Crystal & Case & Method & Remark & Base-10 logarithm of the reverse rate constant (s⁻¹) including zero-point energy at 125 °C & Base-10 logarithm of the reverse rate constant (s⁻¹) including zero-point energy at 400 °C \\
\hline
an O vacancy near the interface of amorphous HfO2 on amorphous SiO2 (model 2) & 2.6 Å into the amorphous HfO2 from interface 1, total charge 0, reaction: the O vacancy + H2 → 2 H on its cations & HISS + transition-state theory with a kT/h prefactor & one path at one site in one model; the products have a lower arrangement; not checked against measurements & -19.9 & -6.2 \\
O vacancy near the SiO₂/Si₀.₇₅Ge₀.₂₅(001) interface, with Si₀.₇₅Ge₀.₂₅ strained to Si & 5.7 Å into the amorphous SiO2 from interface 1, total charge 0, reaction: Si-Si + HF → Si-F + H-Si & RPBE + transition-state theory with a kT/h prefactor & one path at one site in one model; not checked against measurements & -24.8 & -9.2 \\
Ge DB with Ge_2O backbonding near the Al₂O₃/Ge(001) interface & 0.3 Å into the Ge from interface 2, the lower (001) face of Ge against Al2O3, total charge 0, reaction: Ge-H → H in one of that atom's back bonds & HSE06 + transition-state theory with a kT/h prefactor & one path at one site in one model; the bonds that change differ from those named; the products have a lower arrangement; not checked against measurements & 8.9 & 10.7 \\
oxygen vacancy (V_O) close to the interface between amorphous Hf₀.₅Zr₀.₅O₂ and amorphous SiO₂ & 1.9 Å into the amorphous Hf0.5Zr0.5O2 from interface 1, total charge +1, reaction: H in the O vacancy → the vacancy + H on a nearby anion & HISS + transition-state theory with a kT/h prefactor & one path at one site in one model; the products have a lower arrangement; not checked against measurements & 7.9 & 10.2 \\
near-interface V_O for SiO₂ on polar 4H-SiC faces, model 3 & 0.6 Å into the amorphous SiO2 from interface 2, the C face, (000-1), of 4H-SiC against SiO2, total charge +1, reaction: among the atoms of Si-H-C, a step that breaks C-H and Si-H and forms C-Si and O-H & HISS + transition-state theory with a kT/h prefactor & one path at one site in one model; a more direct path may be much lower; the products have a lower arrangement; not checked against measurements & -0.4 & 5.2 \\
Si DB with Si_2O backbonding near the HfSiO₄/Si(001) interface & 0.7 Å into the Si from interface 1, the upper (001) face of Si against HfSiO4, total charge 0, reaction: Si-H + HCl → Si-Cl + H2 & RPBE + transition-state theory with a kT/h prefactor & one path at one site in one model; the products have a lower arrangement; not checked against measurements & -2.8 & 3.8 \\
N DB with three Ga back bonds near the HfO₂/(0001) GaN interface & 1.2 Å into the GaN from interface 2, the N face, (000-1), of GaN against HfO2, total charge 0, reaction: N• + H2 → N-H + H & LC-ωPBE + transition-state theory with a kT/h prefactor & one path at one site in one model; the released atom ends up bonded, not free; the products have a lower arrangement; not checked against measurements & -16.5 & -4.2 \\
Ge DB with Ge_2O backbonding near the SiO₂/Ge(001) interface & 0.6 Å into the Ge from interface 1, total charge 0, reaction: Ge• + HCl → Ge-Cl + H & LC-ωPBE + transition-state theory with a kT/h prefactor & one path at one site in one model; a route with other bond changes is lower; the released atom ends up bonded, not free; an end point may not be fully relaxed; may include a change elsewhere in the stack; more than one step, with one saddle converged; not checked against measurements & -1.5 & 4.6 \\